Relaxed structures from a DFT study of the recoil ejection of F from the surface of Si(100)-(2×1), with one H on each dimer atom, then modified (H replaced by F: 5.1 per nm²)

They can include metastable forms, forms that only their symmetry keeps from distorting, and reference structures, such as a clean host or a free molecule. Many lattices were held, and may come from another functional. Learned potentials proposed many of the starting structures, and made any amorphous part.

A slab (12 F, 36 H and 112 Si atoms), relaxed in r2SCAN with the first 64 atoms held:
160
Lattice="10.8715 10.8715 0 -10.8715 10.8715 0 0 0 24.4" pbc="T T F"
H 0.806 0.806 2.006
H 1.912 1.912 2.006
H -1.914 3.521 2
H 3.524 3.524 2.006
H -0.804 4.632 2
H 4.63 4.63 2.006
H -4.63 6.242 2.006
H 0.804 6.239 2
H 6.242 6.242 2.006
H -3.524 7.348 2.006
H 7.348 7.348 2.006
H 1.914 7.35 2
H -7.35 8.957 2
H -1.912 8.959 2.006
H 3.521 8.957 2
H 8.959 8.959 2.006
H -6.239 10.068 2
H -0.806 10.066 2.006
H 4.632 10.068 2
H 10.066 10.066 2.006
H -4.632 11.675 2
H 0.806 11.677 2.006
H 6.239 11.675 2
H -3.522 12.786 2
H 1.912 12.784 2.006
H 7.35 12.786 2
H -1.914 14.393 2
H 3.524 14.395 2.006
H -0.804 15.504 2
H 4.63 15.502 2.006
H 0.804 17.111 2
H 1.914 18.222 2
Si 0 0 2.928
Si -2.718 2.718 2.928
Si 2.718 2.718 2.928
Si -5.436 5.436 2.928
Si 0 5.436 2.928
Si 5.436 5.436 2.928
Si -8.154 8.154 2.928
Si -2.718 8.154 2.928
Si 2.718 8.154 2.928
Si 8.154 8.154 2.928
Si -5.436 10.872 2.928
Si 0 10.872 2.928
Si 5.436 10.872 2.928
Si -2.718 13.589 2.928
Si 2.718 13.589 2.928
Si 0 16.307 2.928
Si -1.359 1.359 4.287
Si -4.077 4.077 4.287
Si 1.359 4.077 4.287
Si -6.795 6.795 4.287
Si -1.359 6.795 4.287
Si 4.077 6.795 4.287
Si -9.513 9.513 4.287
Si -4.077 9.513 4.287
Si 1.359 9.513 4.287
Si 6.795 9.513 4.287
Si -6.795 12.231 4.287
Si -1.359 12.231 4.287
Si 4.077 12.231 4.287
Si -4.077 14.948 4.287
Si 1.359 14.948 4.287
Si -1.359 17.666 4.287
Si -0.022 2.74 5.644
Si -2.699 5.417 5.643
Si 2.701 5.453 5.644
Si 0.02 8.134 5.643
Si -5.458 8.176 5.644
Si 5.414 8.176 5.644
Si -8.134 10.853 5.643
Si -2.735 10.888 5.644
Si 2.737 10.853 5.643
Si 8.137 10.888 5.644
Si -5.416 13.57 5.644
Si -0.022 13.612 5.644
Si 5.455 13.57 5.644
Si -2.699 16.288 5.643
Si 2.701 16.324 5.644
Si 0.02 19.006 5.643
Si 1.358 1.361 6.921
Si -4.078 6.797 6.921
Si 6.793 6.797 6.921
Si -1.357 9.511 6.93
Si 1.358 12.232 6.921
Si -6.793 14.947 6.93
Si 4.079 14.947 6.93
Si -1.357 20.383 6.93
Si -1.361 4.079 7.078
Si 1.361 6.793 7.07
Si -6.796 9.515 7.078
Si 4.075 9.515 7.078
Si -4.075 12.229 7.07
Si 6.797 12.229 7.07
Si -1.361 14.95 7.078
Si 1.361 17.665 7.07
Si -5.426 5.436 8.248
Si -2.717 8.144 8.248
Si -10.861 10.871 8.248
Si 0.01 10.871 8.248
Si -8.153 13.58 8.248
Si 2.719 13.58 8.248
Si -5.426 16.307 8.248
Si -2.717 19.016 8.248
Si 0.005 5.438 8.47
Si 2.716 8.149 8.47
Si -5.431 10.874 8.47
Si 5.441 10.874 8.47
Si -2.72 13.585 8.47
Si 8.151 13.585 8.47
Si 0.005 16.31 8.47
Si 2.716 19.021 8.47
Si -1.294 1.294 9.723
Si 1.425 4.013 9.723
Si -6.73 6.73 9.723
Si 4.141 6.73 9.723
Si -1.412 6.861 9.728
Si -4.011 9.449 9.723
Si 6.861 9.449 9.723
Si 1.293 9.566 9.729
Si -1.294 12.166 9.723
Si -6.848 12.297 9.728
Si 4.023 12.297 9.728
Si 1.425 14.885 9.723
Si -4.143 15.002 9.729
Si 6.729 15.002 9.729
Si -1.412 17.733 9.728
Si 1.293 20.438 9.729
Si 0.508 2.211 10.917
Si 3.237 4.918 10.92
Si -3.213 5.931 10.917
Si -4.928 7.646 10.917
Si 5.944 7.646 10.917
Si -2.199 10.354 10.92
Si 8.672 10.354 10.92
Si -8.648 11.367 10.917
Si 2.223 11.367 10.917
Si 0.508 13.082 10.917
Si 3.237 15.789 10.92
Si -3.213 16.803 10.917
Si -0.492 8.646 10.953
Si -5.927 14.081 10.953
Si 4.944 14.081 10.953
Si -0.492 19.517 10.953
F 0.122 2.598 12.434
F 2.822 5.332 12.423
F -2.828 5.548 12.437
F -5.314 8.034 12.434
F 5.557 8.034 12.434
H -0.131 8.285 12.352
F -2.613 10.768 12.423
F 8.258 10.768 12.423
F -8.263 10.983 12.437
F 2.608 10.983 12.437
F 0.122 13.469 12.434
H -5.567 13.72 12.352
H 5.305 13.72 12.352
F 2.822 16.204 12.423
F -2.828 16.419 12.437
H -0.131 19.156 12.352
